Computed values

## Mg6AuBi2 (10-10) surface (P-62m), 19.8 Å film
r²SCAN+SOC results
remark: doubtful: it includes the strain energy of another functional's geometry
surface energy: 0.5 J/m^2

## LaScNi2Sn2 (10-10) surface (P-3m1), 3.8 Å film
PET-OMAD-S (machine-learned potential) results
surface energy: 1.5 J/m^2